r2SCAN predicts that a (11-20)-oriented surface of wurtzite GaP (film thickness 3.8 Å) has an electron affinity of 3.77 eV. When GaP (F-43m) is measured, the electron affinity is 3.75 eV. PBEsol gives the (11-20) surface of InAl3As3Sb in P3m1 (8.3 Å film) an electron affinity of 3.86 eV. LDA gives a (100)-oriented surface of ZnAs2 in #96 (film thickness 8.0 Å) an electron affinity of 4.60 eV. r2SCAN predicts that the (110) surface of SrHN in I4mm (13.2 Å film) has an electron affinity of 0.99 eV.